Simulation summary

| Formula | System | Theory | Result |
|---|---|---|---|
| GaF3 + AlH3 → GaHF2 + AlH2F TS (ligand exchange, gas phase) | singlet path, step 2 of 2 | ωB97X-D3(BJ) | Ga-F internuclear distance for the bond broken in going from reactants to products 2.10 Å; Mayer bond order of the Ga–F bond broken in the reaction 0.26; Al-H internuclear distance for the bond broken in going from reactants to products 3.13 Å; Mayer bond order of the Al–H bond broken in the reaction 0.06; Ga-H bond distance (bond that forms during the reaction) 1.56 Å; Ga-H Mayer bond order (bond formed by the reaction) 0.90 |
| exchange reaction GaF3(g) + Zn(C2H5)2(g) → Ga(C2H5)F2(g) + Zn(C2H5)F(g) | - | ωB97X-D3(BJ) | reacting Ga-F bond length in reactant 1 1.73 Å; Mayer bond order (MBO) of the reactive Ga–F bond in the first reactant 1.06; Ga Hirshfeld charge (first reactant) 0.83 e; length of the zinc–carbon bond that reacts in the second reactant 1.96 Å; MBO of the reacting Zn–C bond in reactant 2 0.97; Hirshfeld charge on Zn in the second reactant 0.48 e |
| exchange reaction GaF3(g) + BCl3(g) → GaClF2(g) + BCl2F(g) | - | ωB97X-D3(BJ) | reacting Ga-F bond length in reactant 1 1.73 Å; Mayer bond order (MBO) of the reactive Ga–F bond in the first reactant 1.06; Ga Hirshfeld charge (first reactant) 0.83 e; length of the boron–chlorine bond that reacts in the second reactant 1.74 Å; MBO of the reacting B–Cl bond in reactant 2 1.33; Hirshfeld charge on B in the second reactant 0.16 e |
| gaseous GaF3(AsH3) | - | PBE0-D3(BJ) | Ga-F bond distance, center to ligand 1.744 Å; Ga-As bond distance, center to ligand 2.570 Å; IAO partial charge of the central Ga atom 1.36 e; Bader charge of the central Ga atom 1.98 e |
| gas-phase formation of GaClF2 and HF from GaF3 and HCl by protonolysis | - | ωB97X-D3(BJ) | reacting Ga-F bond length in reactant 1 1.73 Å; Mayer bond order (MBO) of the reactive Ga–F bond in the first reactant 1.06; Ga Hirshfeld charge (first reactant) 0.83 e; length of the hydrogen–chlorine bond that reacts in the second reactant 1.28 Å; MBO of the reacting H–Cl bond in reactant 2 0.99 |
| gas-phase adduct of GaF3 with N2H4 preceding protonolysis to Ga(NH2NH)F2 and HF | singlet | ωB97X-D3(BJ) | Ga-F internuclear distance for the bond broken in going from reactants to products 1.77 Å; Mayer bond order of the Ga–F bond broken in the reaction 0.92; H-N internuclear distance for the bond broken in going from reactants to products 1.02 Å; Mayer bond order of the H–N bond broken in the reaction 0.98; Ga-N bond distance (bond that forms during the reaction) 2.05 Å; Ga-N Mayer bond order (bond formed by the reaction) 0.59 |
| gaseous GaFCl2 | name: dichlorofluorogallium | ωB97X-D3(BJ) | Ga-F internuclear distance 1.737 Å; gallium–chlorine distance (centre to ligand) 2.101 Å; θ_Cl-Ga-Cl 123 °; smallest Cl–Ga–F bond angle 118 °; largest Cl–Ga–F bond angle 119 ° |
| gaseous GaF(OH)⁺ | singlet, cation of: fluoro(hydroxo)gallium | ωB97X-D3(BJ) | Ga-F internuclear distance 1.669 Å; Ga-O internuclear distance 1.694 Å; bond angle ∠(F–Ga–O) 173 ° |
| the product complex of the gas-phase ligand exchange GaF3 + BCl3 → GaClF2 + BCl2F | singlet | ωB97X-D3(BJ) | Ga-F internuclear distance for the bond broken in going from reactants to products 4.72 Å; Mayer bond order of the Ga–F bond broken in the reaction 0.00; B-Cl internuclear distance for the bond broken in going from reactants to products 4.22 Å; Mayer bond order of the B–Cl bond broken in the reaction 0.00; Ga-Cl bond distance (bond that forms during the reaction) 2.11 Å; Ga-Cl Mayer bond order (bond formed by the reaction) 1.15 |
| encounter complex for gas-phase conversion of GaF3 and SiH2Cl2 into GaHF2 and SiHCl2F by ligand exchange | singlet | ωB97X-D3(BJ) | Ga-F internuclear distance for the bond broken in going from reactants to products 1.77 Å; Mayer bond order of the Ga–F bond broken in the reaction 0.87; Si-H internuclear distance for the bond broken in going from reactants to products 1.46 Å; Mayer bond order of the Si–H bond broken in the reaction 0.95; Ga-H bond distance (bond that forms during the reaction) 3.57 Å; Ga-H Mayer bond order (bond formed by the reaction) 0.00 |